Calculated properties

4H-SiC (P63mc), Mg on Si's site next to Si on C's site, 4H polytype, charge +3, Cs symmetry
functional: PBEsol at r2SCAN's lattice
average Si–C bond length over 3 bonds to the defect Si: 1.845 angstrom